a-In–Ga–Zn–O with cation ratio In:Ga:Zn = 2:2:1, O atom (bonded to 3 In; to 3 In and 1 Zn without the defect; 3.98 Å from the defect) at interstitial H (charge -1; as a hydroxyl; nearest metals Zn at 2.5 Å, In at 2.7 Å, Zn at 2.7 Å, In at 3.0 Å and Ga at 3.1 Å); r²SCAN (remark: not checked against measurements; a learned potential made the glass; metals trap two of the electrons, and in HSE06 such forms are almost never as stable as charge +1; without the cell's charged background, about 0.2 eV higher per unit of positive charge; with the core hole its sign may differ); initial-state O 1s binding-energy shift (relative to its element's mean in the defect-free film): 0.06 eV; initial-state O 1s binding-energy shift (relative to the same atom without the defect): 0.12 eV